First-principles data

Task: estimate the LAK result for a neutral tungsten vacancy (V_{W}) (site 1 of 2) in W₂MoCrN₄ [P3m1] (32 atoms per supercell, pure elements as reference) (remark: doubtful: it includes the strain energy of another functional's geometry).
Answer: formation energy -2.2 eV

Task: estimate the DFT (LDA) result for a neutral V vacancy in HfTiVN3 [P3m1] (24-atom cell, from the pure elements) (remark: doubtful: it includes the strain energy of another functional's geometry).
Answer: formation energy 2.3 eV

Q: What does DFT-PBE give for a neutral tin vacancy (V_{Sn}) (site 2 of 2) in AuCu₂Sn [Amm2] (32 atoms per supercell, pure elements as reference)?
A: The formation energy is 0.5 eV.

Q: What does SCAN give for a neutral Pt vacancy in A15 Mo3Pt [Pm-3n] (32-atom cell, Pt-rich) (remark: doubtful: it includes the strain energy of another functional's geometry)?
A: The formation energy is 3.8 eV.

Task: estimate the DFT-PBEsol result for a neutral Mg-on-Ga antisite (next to 4 Ga and 4 K) in K2Mg3Ga3 [R3m] (32-atom cell, from the pure elements).
Answer: formation energy 0.0 eV

Task: estimate the optB88-vdW result for the neutral oxygen self-interstitial (Oᵢ) in Zr₂GeSiO₈ [I4̄] (24 atoms per supercell, pure elements as reference) (remark: doubtful: it includes the strain energy of another functional's geometry).
Answer: formation energy 2.5 eV

Task: estimate the DFT (LDA) result for a neutral cadmium vacancy (V_{Cd}) in AgCd₂CCl [Pm] (30 atoms per supercell, pure elements as reference) (remark: doubtful: it includes the strain energy of another functional's geometry).
Answer: formation energy 1.7 eV

Q: What does DFT-PBE give for the neutral sulfur self-interstitial (Sᵢ) in Sn₆S₃SeTe₂ [P1̄] (24 atoms per supercell, pure elements as reference) (remark: doubtful: it includes the strain energy of another functional's geometry)?
A: The formation energy is 2.4 eV.

Task: estimate the SCAN result for neutral antisite silicon on the germanium sublattice (Si_{Ge}) in SnGeSi₆ [P4̄2m] (32 atoms per supercell, pure elements as reference) (remark: doubtful: it includes the strain energy of another functional's geometry).
Answer: formation energy 0.0 eV

Q: What does MACE-MPA-0 (machine-learned potential) give for a neutral tin vacancy (V_{Sn}) in SnSi₂Ge₃ [I4̄m2] (30 atoms per supercell, pure elements as reference)?
A: The formation energy is 0.9 eV.

Task: estimate the PBE+D3 result for a neutral As vacancy in KZnAs [P63/mmc] (24-atom cell, from the pure elements) (remark: doubtful: it includes the strain energy of another functional's geometry).
Answer: formation energy 3.1 eV

Task: estimate the DFT-r2SCAN result for a neutral aluminum vacancy (V_{Al}) (site 1 of 7) in WAl₄ [P1] (30-atom cell, W-rich growth conditions).
Answer: formation energy 3.0 eV

Q: What does MACE-MPA-0 (machine-learned potential) give for a neutral tantalum vacancy (V_{Ta}) (site 1 of 2) in ZrTa₄C₅ [C2/m] (30 atoms per supercell, pure elements as reference)?
A: The formation energy is 4.7 eV.

Task: estimate the DFT-PBEsol result for a neutral As vacancy (site 6 of 6) in In7AlAs6Sb2 [Pm] (32-atom cell, from the pure elements).
Answer: formation energy 2.2 eV

Task: estimate the DFT (LDA) result for a neutral germanium vacancy (V_{Ge}) in WGe₂ [I4/mmm] (27-atom cell, W-rich growth conditions) (remark: doubtful: it includes the strain energy of another functional's geometry).
Answer: formation energy 1.6 eV

Q: What does PBEsol+D3(BJ) give for a neutral oxygen vacancy (V_{O}) (next to 1 Si) in Sn₂GeSiO₈ [Pmmm] (24 atoms per supercell, pure elements as reference) (remark: doubtful: it includes the strain energy of another functional's geometry)?
A: The formation energy is 3.6 eV.

Task: estimate the DFT-PBEsol result for neutral antisite arsenic on the gallium sublattice (As_{Ga}) (site 2 of 2) in Ga₃AlAs₄ [Amm2] (32 atoms per supercell, pure elements as reference).
Answer: formation energy 2.0 eV

Task: estimate the DFT-PBE result for neutral antisite indium on the gallium sublattice (In_{Ga}) in In₃GaN₄ [Pm] (32 atoms per supercell, pure elements as reference).
Answer: formation energy 0.8 eV

Task: estimate the MACE-MPA-0+D3(BJ) (machine-learned potential) result for neutral antisite gallium on the aluminum sublattice (Ga_{Al}) (site 2 of 4) in GaAlN₂ [Pm] (32 atoms per supercell, pure elements as reference).
Answer: formation energy 1.9 eV

Q: What does DFT-PBE give for a neutral nitrogen vacancy (V_{N}) (next to 1 Ga, 1 In and 4 Sc) in Sc₂InGaN₄ [Cmmm] (32 atoms per supercell, pure elements as reference)?
A: The formation energy is 2.2 eV.

Q: What does revTPSS give for the neutral arsenic self-interstitial (Asᵢ) in Al₄P₃As [Cm] (48 atoms per supercell, pure elements as reference) (remark: doubtful: it includes the strain energy of another functional's geometry)?
A: The formation energy is 3.5 eV.

Q: What does PET-OMat-S (machine-learned potential) give for a neutral tantalum vacancy (V_{Ta}) (site 2 of 2) in 4Hb-TaSe₂ [P6₃/mmc] (36-atom cell, Se-rich growth conditions) (remark: doubtful: it includes the strain energy of another functional's geometry)?
A: The formation energy is 1.6 eV.

Task: estimate the DFT-PBEsol result for a neutral strontium vacancy (V_{Sr}) in double perovskite Sr₂NiMoO₆ [I4/m] (40 atoms per supercell, pure elements as reference).
Answer: formation energy 6.8 eV

Task: estimate the DFT-r2SCAN result for neutral antisite nickel on the silicon sublattice (Ni_{Si}) in CoNiSi₄ [P4/mmm] (24 atoms per supercell, pure elements as reference) (remark: doubtful: it includes the strain energy of another functional's geometry).
Answer: formation energy 1.2 eV